Calculated properties

crystal & symmetry & case & method & remark & result \\
\hline
Cu$_{2}$O(100) with bridging OH at an areal density of 5.6/nm², standing in for copper's native oxide & - & reaction C4H10O3P* + H2 → BuPO3H2 + H* at a full inhibitor layer of butylphosphonic acid (bound by BuPO3H2 + OH* → PC4H10O3* + H2O; 5.6 per nm²), 1.43 nm² supercell & optB88-vdW//r2SCAN+rVV10 & r2SCAN+rVV10 missed its lab check on layers' densities and losses; a higher saddle may lie on the way; a lower path may exist & E$_{TS}$ − E(separated reactants) 1.57 eV; largest local barrier along the path, from an on-path minimum 0.69 eV \\
the aqueous half-reaction [Ru(CH3N5)(OH)(H2O)4]²⁺ + e⁻ ⇌ [Ru(CH2N5)(H2O)5]⁺ & - & ligand, in any protonation state: 5-aminotetrazolate & PBE0-D3(BJ)/SMD//B3LYP-D4 with no outer waters and a literature proton hydration energy & the same calculation in ωB97M-V/SMD missed its lab check; the method's mean absolute error on like measurements is 0.38 V & standard potential E° vs. SHE 0.24 V \\
m-Hf$_{0.5}$Zr$_{0.5}$O$_{2}$($\bar{1}$01) surface (P21/c phase) & - & with water at a chemical potential of -1.0 eV from a free molecule's energy at 0 K, lowest termination found & r2SCAN+rVV10 & not checked against measurements & water coverage 8.6 H2O per nm² \\
the reaction CH3CH2I* → CH2CH2I* + H* on Mo(110) & - & - & rev-vdW-DF2 & this method missed its lab check; the path may rise further; only an estimate, as no saddle converged; further bonds break past the saddle; the top lies below the separated reactants or products & E$_{TS}$ − E$_{IS}$, with the adsorbed reactant as initial state 0.05 eV; E$_{TS}$ − E(gas-phase reactant) -1.35 eV \\
regular Hf-O bond near the a-HfO$_{2}$/a-SiO$_{2}$ interface & - & 2.1 Å into the amorphous HfO2 from interface 1, total charge 0, reaction: Hf-O + HF → Hf-F + H-O & r2SCAN + harmonic transition-state theory & one path at one site in one model; only H's modes are counted, with one too many at the saddle; no tunnelling; not checked against measurements & k$_{H}$/k$_{D}$ for the forward reaction at 125 °C 0.9; k$_{H}$/k$_{D}$ for the forward reaction at 400 °C 0.9 \\
Nb5GaSn2 & I4/mcm & r2SCAN structure & r2SCAN + Boltzmann transport with a constant mean free path & this method missed its lab check; the bands' parts of the mean Hall coefficient nearly cancel, so unequal scattering could change even its sign & apparent carrier concentration from the magnitude of the mean Hall coefficient at 295 K 3.94 ×10²² cm⁻³; Hall mobility at 295 K divided by the mean free path in nm 0.731 cm² V⁻¹ s⁻¹ \\
InGaZnO$_{4}$ (amorphous, low density, 4.75 g/cm³) & - & hydroxyl's H at interstitial H (charge +1) & DFT (r2SCAN) & such values missed their lab check, which had only other elements; a learned potential made the glass; some sites aren't minima in HSE06; some sites include a lasting rearrangement of the glass & mean magnitude of the ²H quadrupolar coupling constant C_Q over the 3 sites whose O is bonded to 2 In and 1 Ga 0.237 MHz; mean magnitude of the ²H quadrupolar coupling constant C_Q over the 3 sites whose O is bonded to 2 In and 1 Zn 0.280 MHz; size of the quadrupole coupling C_Q of ²H (mean over the 3 sites where its O is bonded to 3 In) 0.245 MHz; mean magnitude of the ²H quadrupolar coupling constant C_Q over the 3 sites whose O is bonded to 1 In and 1 Ga 0.281 MHz; size of the quadrupole coupling C_Q of ²H (mean over the 3 sites where its O is bonded to 1 In, 1 Ga and 1 Zn) 0.257 MHz; mean magnitude of the ²H quadrupolar coupling constant C_Q over the 7 sites whose O is bonded to 1 In and 2 Zn 0.240 MHz \\
a free-standing (-101) film of 8 cation layers cut from monoclinic (P21/c) HfO2 & - & 1×2 cell, bare & one-shot HSE06 on r2SCAN+rVV10 orbitals and geometries & this method missed its lab check; the k-mesh can miss a band edge & ionization energy (IE) from the bulk VBM to the mean vacuum level of the two faces 7.77 eV \\
atomic F adlayer on N-terminated ε-TaN(10$\bar{1}$1) & - & surface cell area 1.12 nm² & rev-vdW-DF2 & the surface itself rearranges; at best metastable in rev-vdW-DF2; lies above a mixture of thinner and denser layers in rev-vdW-DF2 & WF at 16.1 per nm² 6.48 eV; mean Bader charge per adsorbate at 16.1 per nm² -0.66 e \\
the gas-phase dissociative ionization e⁻ + P(CF3)2 → P(CF3) + CF3⁺ + 2 e⁻ & - & - & r2SCAN-D4//ωB97X-D3(BJ) & not checked against measurements & E$_{th}$ (thermochemical, 0 K) 11.76 eV \\
rhombohedral Al$_{2}$O$_{3}$ & R$\bar{3}$c & cleavage fracture on (0001) planes, corundum structure, cleaved between layers 0.48 Å apart, both surfaces Al-terminated & DFT (r2SCAN) & - & traction at a rigid opening displacement of 1.05 Å 41.3 GPa; traction at a rigid opening displacement of 1.4 Å 28.2 GPa; traction at a rigid opening displacement of 1.9 Å 15.1 GPa; traction at a rigid opening displacement of 2.6 Å 5.80 GPa; traction at a rigid opening displacement of 3.6 Å 1.59 GPa \\
TiN(100) (clean surface) & - & reaction [C5H7O2]* + Mo(C6H6)2 → [C5H7O2]Mo(C6H6)* + C6H6 at a full inhibitor layer of acetylacetone (enol) (bound by Hacac → C5H7O2* + ½ H2; 3.4 per nm²), 1.78 nm² surface unit cell, gas-phase pressure of 10 Pa & transition-state theory on rev-vdW-DF2//r2SCAN+rVV10 & not checked against measurements; a higher saddle may lie on the way; a spectator ligand has slipped on or left its metal; an unconfirmed saddle; with estimated vibrations & lg(k$_{rev}$/s⁻¹), T = 250 °C -12.3 \\
the gas-phase dissociation Sb(NH2)⁻ → Sb + NH2⁻ & - & - & ωB97M-V//ωB97X-D3(BJ) & not checked against measurements & ΔE$_{diss}$(0 K) 2.68 eV \\
amorphous SiO$_{2}$ with a surface OH density of 4.1 nm⁻² & - & Si atom (in C3H9O3Si; bonded to 3 O, and to O of the surface) of the adsorbed product of the step O-H* + SiPh(OMe)3 → O-Si(OMe)3* + C6H6, adsorbate coverage of 0.69 per nm² & PBEsol ΔSCF on r2SCAN+rVV10 geometries & its lab check passed, but had no case like this; one small patch, and a learned potential made the glass; the surface is metastable, as it has a lower form; the product may have lower forms & Si 2p3/2 binding energy (referenced to the vacuum level of the adsorbate-free surface, calibrated to one measured line) 108.05 eV; Si 2p3/2 CLS relative to the substrate component -0.54 eV \\
amorphous oxide with a metal composition of In:Ga:Zn = 4:2:3 & - & O atom (bonded to 2 In and 1 Zn; to 3 In and 1 Zn without the defect; 2.52 Å from the defect) at an O vacancy holding two H (charge +2; as one H on metal and a hydroxyl; the missing O was bonded to 1 In, 1 Ga and 2 Zn; nearest metals Ga at 1.8 Å, Zn at 2.1 Å, In at 2.5 Å, Zn at 2.9 Å and Zn at 3.5 Å) & LAK on r2SCAN geometries & such values missed their lab check; a learned potential made the glass & ¹⁷O QCC (C_Q) 4.57 MHz \\
N$_{2}$H$_{4}$ adsorbed on the bare (111) facet of Pt & - & undissociated, 0.94 molecules/nm² & r2SCAN+rVV10 & this method missed its lab check & adsorption energy, defined as E(adsorbate/surface) − E(surface) − E(free adsorbate) -1.71 eV \\
a-In-Ga-O with an In:Ga atomic ratio of 1:1 & - & - & G0W0 from r2SCAN & a learned potential made the glass; larger cells give narrower gaps & calculated band gap counting localised tail states as part of the bands 3.05 eV \\
Al-for-N substitution in the TiN(001)/a-HfO$_{2}$/TiN(001) stack (excess O: 5.2 nm⁻²) & - & 0.7 Å from the terminating plane of the electrode at interface 1, local bonding 1 Hf + 5 Ti, density per area 8.6×10¹³ cm⁻² & DFT-PBEsol & one site in one model; the defect moves or rebonds away from this site; includes another atom's leaving its site & q$_{B}$(Al), the net Bader charge 2.00 e \\
Zn/Zr co-substituted wurtzite AlN with cation-site fractions of 25% Zn and 25% Zr & - & zero stress, single Al$_{24}$Zn$_{12}$Zr$_{12}$N$_{48}$ SQS, lowest-energy unconstrained switching path found, 48 f.u. reversed & r2SCAN+rVV10 & not checked against measurements & polarisation switching barrier 61.3 meV per formula unit \\
zinc blende Al0.67Sc0.33N with B on 4.17% of the cation sites & - & stress-free, one quasi-random Al30Sc16B2N48 cell & DFT (LDA) & the same calculation in HSE06 missed its lab check & calculated E$_{gap}$ (counting any defect levels) 2.57 eV \\
β-Ga$_{2}$O$_{3}$ & C2/m & vacant O lattice site, threefold-coordinated O site (two tetrahedral Ga neighbors), +2 charge state & r2SCAN + T-matrix & not checked against measurements; the defect's scattering is probably a little low; a weak resonance can come from the cell's size; a lower structure may have been missed; this charge state may not be the stable one & resonance frequency for phonon scattering 2.1 THz \\
amorphous oxide with a metal composition of In:Ga:Zn = 4:1:1 & - & Ga atom (bonded to 4 O; 3.73 Å from the defect) at interstitial H (charge +1; as a hydroxyl; nearest metals Zn at 2.2 Å, Zn at 2.3 Å, In at 2.7 Å, In at 2.7 Å and In at 2.8 Å) & DFT (r2SCAN) & such values missed their lab check; a learned potential made the glass; includes a lasting rearrangement of the glass & quadrupole interaction constant C_Q of the ⁷¹Ga nucleus -15.4 MHz; EFG asymmetry parameter η 0.46 \\
monoclinic (P21/c) ZrO2 with Sc on 12.5% of the cation sites and Nb on 12.5% of the cation sites & - & stress-free, one quasi-random Zr24Sc4Nb4O64 cell & r2SCAN+rVV10 & - & effective coordination number (ECN) of O 3.4; mean interatomic distance from O to its bonded neighbors 2.125 angstrom \\
a Si dangling bond (backed by three Si) near the interface of HfO2/SiO2 on Si(001) (model 2) & - & 0.6 Å into the Si from interface 4, the lower (001) face of Si against SiO2 & HISS & one site in one model; the same calculation in HSE06 failed its lab check & ε(0/-1) − E$_{VBM}$, Si 1.17 eV \\
gas-phase ion-pair dissociation e⁻ + As(O)H$_{2}$ → AsH$_{2}$⁺ + O⁻ + e⁻ & - & - & r2SCAN-D4//ωB97X-D3(BJ) & not checked against measurements & E$_{th}$ (thermochemical, 0 K) 11.66 eV \\
amorphous Ga-Zn oxide (Ga:Zn = 2:1) & - & O atom (bonded to 2 Ga and 1 Zn; 2.89 Å from the defect) at an O vacancy (charge 0; the missing O was bonded to 1 Ga and 2 Zn; nearest metals Zn at 1.3 Å, Ga at 1.8 Å, Zn at 2.8 Å, Ga at 3.0 Å and Zn at 3.1 Å) & HSE06 on r2SCAN geometries & such values missed their lab check; a learned potential made the glass; includes a lasting rearrangement of the glass & ¹⁷O QCC (C_Q) 5.65 MHz \\
pristine Cu(111) & - & (cyclopentadienyl)tris(dimethylamido)hafnium adsorbed on a full inhibitor layer of 1,2,4-triazole (bound by triazole → C2H2N3* + ½ H2; 5.4 per nm²), less one molecule per cell,, 1.48 nm² supercell & rev-vdW-DF2//r2SCAN+rVV10 & not checked against measurements; the inhibitors move aside, over an unknown barrier & adsorption energy for molecular (undissociated) adsorption, negative if favorable -1.13 eV \\
an adlayer of atomic H on Si-terminated tetragonal WSi2(112) & - & 1.24 nm² cell & RPBE//rev-vdW-DF2 & not checked against measurements & adlayer formation energy per adsorbate at 0.8/nm², with gas-phase H$_{2}$ as the reference state -0.52 eV; adlayer formation energy per adsorbate at 2.4/nm², with gas-phase H$_{2}$ as the reference state -0.49 eV; adlayer formation energy per adsorbate at 4.8/nm², with gas-phase H$_{2}$ as the reference state -0.40 eV; adlayer formation energy per adsorbate at 7.2/nm², with gas-phase H$_{2}$ as the reference state -0.35 eV; adlayer formation energy per adsorbate at 9.6/nm², with gas-phase H$_{2}$ as the reference state -0.33 eV; adlayer formation energy per adsorbate at 12.1/nm², with gas-phase H$_{2}$ as the reference state -0.19 eV \\
gas-phase reaction AlH2(OSiMe3) → AlH + SiMe3(OH) & - & - & transition-state theory on r2SCAN-D4//PBE0-D3(BJ) & not checked against measurements & log10 of the high-pressure-limit rate constant in s⁻¹ at 200 °C -20.1; log10 of the high-pressure-limit rate constant in s⁻¹ at 300 °C -14.3; log10 of the high-pressure-limit rate constant in s⁻¹ at 400 °C -10.2 \\
SiCl$_{3}$(ads) → SiCl$_{2}$(ads) + Cl(ads) on the Co(0001) surface & - & - & harmonic transition-state theory on optB88-vdW//rev-vdW-DF2 & the same calculation in rev-vdW-DF2 missed its lab check on barriers & log10(k$_{f}$/s⁻¹) at 200 °C 11.5; log10(k$_{f}$/s⁻¹) at 300 °C 11.7; log10(k$_{f}$/s⁻¹) at 400 °C 11.8; log10 k$_{b}$ (s⁻¹ per site, unit coverages) at 300 °C 6.8 \\
the reactant complex of the gas-phase ligand exchange MoF6 + Al(CH3)2Cl → MoClF5 + Al(CH3)2F & - & singlet & ωB97X-D3(BJ) & - & aluminum–fluorine distance for the bond that the reaction forms 2.13 angstrom; Mayer bond order of the Al–F bond formed in the reaction 0.18 \\
tetragonal ZrO$_{2}$:Ge (P42/nmc, Ge at 6.25% of cations) & - & in-plane lattice fixed to the polar phase's (111) plane at +3% biaxial strain, most stable orientation of this phase, one Zr$_{30}$Ge$_{2}$O$_{64}$ special quasirandom structure & r2SCAN+rVV10 & the tetragonal cell is distorted, and is tetragonal only on average & cell volume normalised by the number of cation sites 34.51 Å³; half the trace of the in-plane stress tensor (tensile positive) 5.1 GPa \\